DFT results

## wurtzite AlN (P63mc, #186), Mg_Al-Ti_Al complex, charge +1, spin 1/2, about Cs symmetry, nucleus: Al with 4 N at 1.89 Å, 2.87 Å from the atom with the most spin
PBEsol on HSE06 geometries results
remark: rough, as it's sensitive to the k-mesh; the isotropic part lacks core polarization
isotropic ²⁷Al hyperfine coupling a: 3.08 MHz
axial ²⁷Al hyperfine coupling b (A∥ = a + 2b): 0.32 MHz

## alpha-Al2O3 (R-3c, #167), Ta_i, charge +1, spin 1, about S6 symmetry, nucleus: Al with 6 O at 1.83 to 1.98 Å, 3.69 Å from the atom with the most spin, mean of 6 alike
PBEsol on HSE06 geometries results
remark: the isotropic part lacks core polarization
isotropic ²⁷Al hyperfine coupling a: 8.71 MHz
axial ²⁷Al hyperfine coupling b (A∥ = a + 2b): 0.63 MHz